According to r2SCAN meta-GGA, Cu6Sb [P4/mmm, tetragonal] has a density of 8.59 g/cm³, a cohesive energy of 3.61 eV/atom and a states at Fermi level of 0.321 per eV per atom. When Cu6Sb (horsfordite) is measured, the density is 8.8 g/cm³. According to r2SCAN meta-GGA, CaAgBi [P63mc, hexagonal] has a density of 7.43 g/cm³, an energy above competing phases of -26 meV/atom and a cohesive energy of 3.06 eV/atom. According to r2SCAN meta-GGA, LuNiGa4 [Cmcm] has a density of 8.71 g/cm³, an energy above competing phases of -2 meV/atom, a cohesive energy of 3.90 eV/atom and a states at Fermi level of 0.27 per eV per atom. According to r²SCAN+rVV10, Ca3Zn2Ga2 [C2/m, monoclinic] has a density of 4.03 g/cm³, an energy above competing phases of 13 meV/atom, a cohesive energy of 2.73 eV/atom and a states at Fermi level of 0.38 per eV per atom. According to rev-vdW-DF2, ZnNH [Pca21] has a density of 4.06 g/cm³. According to r²SCAN+U, TlMnF4·H2O [C2/c] has a density of 5.16 g/cm³ and an energy above competing phases of 0 meV/atom. At the r2SCAN meta-GGA level, CsCu2Se2 [Pmm2] shows a density of 4.17 g/cm³, an energy above competing phases of 119 meV/atom, a cohesive energy of 3.25 eV/atom and a states at Fermi level of 0.27 per eV per atom. According to r²SCAN+rVV10, CsCu2S2 [I4/mcm] has a density of 4.07 g/cm³, a cohesive energy of 3.67 eV/atom and a states at Fermi level of 0.381 per eV per atom.